Q: What does r2SCAN+rVV10 give for triclinic AuIBr3 (P1)?
A: The plasma frequency is 0.35 eV, the rms Fermi velocity is 1.54 ×10⁵ m/s, the resistivity times mean free path is 727 ×10⁻¹⁶ Ω m², the lowest plasma frequency is 0.21 eV, the highest plasma frequency is 0.49 eV and the resistivity times mean free path along best axis is 450 ×10⁻¹⁶ Ω m².